{"compound": "V_Ga near the HfO2/(110)-oriented GaAs interface", "system": "d = 5.0 Å from interface 2 into GaAs, bottom (110) face of GaAs facing HfO2, 4-fold As coordination", "method": "DFT-r2SCAN", "remark": "one site in one model; the same calculation in HSE06 missed its lab check", "ε(-2/-3) − E_VBM, GaAs [eV]": 0.52}
{"compound": "O vacancy with extra N near the Ga-terminated GaAs(001)/Al2O3 interface", "system": "0.1 Å into the amorphous Al2O3 from interface 1, the upper cation-terminated (001) face of GaAs against Al2O3", "method": "HISS", "remark": "one site in one model; the same calculation in HSE06 missed its lab check", "ε(0/-1) − E_VBM, GaAs [eV]": 0.16}